Calculated properties

- W2S3Se (P21/m): PET-OMat-S+D3(BJ) (machine-learned potential) configurational energy (Pmm2 ordering taken as zero) -0.948 meV/atom
- cubic double perovskite Ba₂ScTaO₆, P4/mmm configuration, 100% heteroatomic pairs: PBEsol configurational energy (Pmm2 ordering taken as zero) -57.99 meV/atom